Calculated properties

compound & space group & system & functional & result \\
\hline
Os4AlSi3 & R3 & - & DFT (r2SCAN) & rms group velocity of electrons at the Fermi energy 2.72 10⁵ m/s; plasma frequency for light polarized along a 2.54 eV; plasma frequency along the b axis 2.54 eV; ħω_p,c 2.56 eV \\
ScSe$_{2}$Tl & R$\bar{3}$m & temperature: 300, bands: hse06, carriers: electrons, doping: 19 & phonons at Γ and the response to a field (r²SCAN+rVV10) & static permittivity entered in the AMSET transport calculation 25.7; ħω_po 22 meV \\